Task: estimate the DFT (r2SCAN) result for tetragonal intermetallic CaTa2Al4 (space group I4/mmm, No. 139).
Answer: volume 18.7 Å³/atom

Q: What does DFT (r2SCAN) give for monoclinic potassium manganese chromium sulfide K2MnCr2S6 (space group C2/m, No. 12) (remark: the magnetic order is undecided)?
A: The magnetic moment is 0.82 μB/atom.

Q: What does r2SCAN+rVV10 give for tetragonal magnesium beryllium tin phosphide MgBeSn2P4 (001) (space group I-4, No. 82) (remark: may be polar)?
A: The surface energy is 1.09 J/m2.

Q: What does r2SCAN+U give for spinel Cu2GeO4 (space group I41/amd)?
A: The shear modulus is 61 GPa and the Young's modulus is 157 GPa.

Task: estimate the DFT (r2SCAN) result for tetragonal yttrium sulfide Y2S (space group P4/nmm, No. 129).
Answer: largest atomic moment 0.12 μB, magnetisation 0.00 T, size of the spin polarisation at Fermi level 0.00 % and lead of parallel spins over the best other order -7 meV per magnetic atom

Q: What does r2SCAN+U give for monoclinic praseodymium manganese titanium oxide Pr2MnTiO6 (space group P2_1/c, No. 14) (remark: without scattering by spins)?
A: The lattice thermal conductivity along a at 300 K by the Boltzmann equation in r2SCAN+U is 4.18 W/(m K), the lattice thermal conductivity along b at 300 K by the Boltzmann equation in r2SCAN+U is 3.35 W/(m K), the lattice thermal conductivity along c at 300 K by the Boltzmann equation in r2SCAN+U is 4.44 W/(m K), the lattice thermal conductivity in its best direction at 300 K by the Boltzmann equation in r2SCAN+U is 4.54 W/(m K) and the mean lattice thermal conductivity with one isotope of each element at 300 K by the Boltzmann equation in r2SCAN+U is 4.03 W/(m K).

Q: What does DFT (r2SCAN) give for Tb2RhAl3 (space group P63/mmc) (remark: 4f levels left out)?
A: The theoretical band gap is 0.00 eV.

Task: estimate the r2SCAN+rVV10 result for monoclinic As3In5Se3 (space group Cm, No. 8).
Answer: volume 28.6 Å³/atom

Task: estimate the r2SCAN+rVV10 result for tetragonal AgAlSe4Si (space group I-4, No. 82).
Answer: volume 24.9 Å³/atom

Task: estimate the DFT (r2SCAN) result for Ti5Zn2Al (space group P4/mmm).
Answer: volume 16.1 Å³/atom

Task: estimate the hybrid DFT (HSE06) result for tetragonal AsCuGa2Se2 (space group I-4m2, No. 119) (temperature: 300).
Answer: lattice thermal conductivity along c at 300 K by the Boltzmann equation in HSE06 6.28 W/(m K)

Q: What does r2SCAN+rVV10 give for orthorhombic yttrium gold oxide Y3AuO (space group Cmcm, No. 63)?
A: The volume is 21.0 Å³/atom.